## Hf2TaCN2 (space group I4mm), on the lattice of Hf2ZrCN2
HSE results
electronic DOS in a window of about ±0.2 eV centered on the Fermi energy: 0.244 states/eV per atom

## orthorhombic IrCoRuW (space group Pmmm)
HSE results
electronic DOS in a window of about ±0.2 eV centered on the Fermi energy: 0.295 states/eV per atom
mean Fermi velocity ⟨vF⟩: 6.414 10⁵ m/s

## tetragonal AlCuAgPt (space group P4₂/mmc)
HSE results
electronic DOS in a window of about ±0.2 eV centered on the Fermi energy: 0.335 states/eV per atom

## tetragonal BiEr₂O₂ (space group I4/mmm), using the La₂BiO₂ cell parameters
HSE results
electronic DOS in a window of about ±0.2 eV centered on the Fermi energy: 0.111 states/eV per atom
spin polarization near the Fermi level: -1.91 %
largest atomic spin magnetic moment: 2.975 μ_B

## SrMgAu2Ga2 (space group P-3m1)
vdW-DF-cx results
electronic DOS in a window of about ±0.2 eV centered on the Fermi energy: 0.373 states/eV per atom

## rhombohedral InZn₂Mg₄ (space group R3̄m), using the Mg₄Au₂In cell parameters
GGA-PBEsol results
electronic DOS in a window of about ±0.2 eV centered on the Fermi energy: 0.376 states/eV per atom

## tetragonal CuPdAsO (space group P4/nmm)
LDA (VWN) results
electronic DOS in a window of about ±0.2 eV centered on the Fermi energy: 0.535 states/eV per atom

## tetragonal Cu₄NiCo (space group P4/mmm)
HSE results
electronic DOS in a window of about ±0.2 eV centered on the Fermi energy: 0.351 states/eV per atom
spin polarization near the Fermi level: -42.87 %
largest atomic spin magnetic moment: 2.290 μ_B

## orthorhombic Zn₃AgRh₂ (space group Cmmm)
r²SCAN results
electronic DOS in a window of about ±0.2 eV centered on the Fermi energy: 0.150 states/eV per atom

## rhombohedral Al₃GaNb₂ (space group R3̄m), pressure: 9 GPa
BEEF-vdW results
electronic DOS in a window of about ±0.2 eV centered on the Fermi energy: 0.557 states/eV per atom

## rhombohedral Ti₂NbSe₆ (space group R3̄)
optB88-vdW+SOC results
electronic DOS in a window of about ±0.2 eV centered on the Fermi energy: 0.522 states/eV per atom

## hexagonal ZrC (space group P6/mmm), using the ZrO cell parameters
LDA results
electronic DOS in a window of about ±0.2 eV centered on the Fermi energy: 0.602 states/eV per atom

## Zr2CoSi2 (space group C2/m), +1.6% uniaxial strain along [010]
HISS results
electronic DOS in a window of about ±0.2 eV centered on the Fermi energy: 0.401 states/eV per atom
total energy per atom referenced to zero strain: 2.955 meV atom⁻¹
longitudinal stress in uniaxial tension (+) or compression (−): 3.885 GPa

## tetragonal In₂WTi₅ (space group I4/mmm)
r²SCAN+SOC results
electronic DOS in a window of about ±0.2 eV centered on the Fermi energy: 1.069 states/eV per atom

## tetragonal AlPd₃Pt₄ (space group I4/mmm)
BEEF-vdW results
electronic DOS in a window of about ±0.2 eV centered on the Fermi energy: 1.160 states/eV per atom

## D022 Pt₃V, biaxially strained by +1% in the (100) plane
BEEF-vdW results
electronic DOS in a window of about ±0.2 eV centered on the Fermi energy: 0.922 states/eV per atom
mean Fermi velocity ⟨vF⟩: 3.158 10⁵ m/s
spin polarization near the Fermi level: 36.34 %
largest atomic spin magnetic moment: 0.848 μ_B
total energy per atom referenced to zero strain: 2.325 meV atom⁻¹
mean in-plane stress (negative in compression): 2.621 GPa
experiment: unstrained Pt3V (phase not stated): ordered moment = 1 μB (for V, 1.7 K, atomically ordered)

## Ba2Ag (space group I4/mcm), on the lattice of Ca2Ag
rev-vdW-DF2 results
electronic DOS in a window of about ±0.2 eV centered on the Fermi energy: 1.011 states/eV per atom

## hexagonal TiAs (space group P6̄m2), biaxially strained by -1% in the (0001) plane
HSE results
electronic DOS in a window of about ±0.2 eV centered on the Fermi energy: 0.205 states/eV per atom
spin polarization near the Fermi level: 15.63 %
largest atomic spin magnetic moment: 0.703 μ_B
total energy per atom referenced to zero strain: 2.133 meV atom⁻¹
mean in-plane stress (negative in compression): -2.088 GPa

## trigonal Ga₂Co₂Ge (space group P3̄m1)
HSE results
electronic DOS in a window of about ±0.2 eV centered on the Fermi energy: 0.431 states/eV per atom
isotropic shear modulus μ (Hill approximation): 80.26 GPa
E_Hill: 207.8 GPa
elastic stiffness constant C11: 271.8 GPa
elastic stiffness constant C12: 128.2 GPa
elastic stiffness constant C13: 102.1 GPa

## trigonal Ga₂AlAsBi₂ (space group P3m1), using the Ga₂AlAsSb₂ cell parameters
r²SCAN results
electronic DOS in a window of about ±0.2 eV centered on the Fermi energy: 0.054 states/eV per atom

## orthorhombic NbVN₂ (space group Pmm2)
TM results
electronic DOS in a window of about ±0.2 eV centered on the Fermi energy: 0.115 states/eV per atom

## orthorhombic NiSiGe (space group Pmn2₁)
OFR2 results
electronic DOS in a window of about ±0.2 eV centered on the Fermi energy: 0.349 states/eV per atom

## W2NbMo5 (space group C2/m)
GGA-PBEsol results
electronic DOS in a window of about ±0.2 eV centered on the Fermi energy: 0.525 states/eV per atom
isotropic shear modulus μ (Hill approximation): 115.7 GPa
E_Hill: 305.0 GPa
ν (Hill average): 0.318
aggregate compressional wave velocity VP: 5.897 km/s
polycrystalline transverse sound velocity: 3.045 km/s

## TaPt6Sn (space group P4/mmm)
WC results
electronic DOS in a window of about ±0.2 eV centered on the Fermi energy: 0.531 states/eV per atom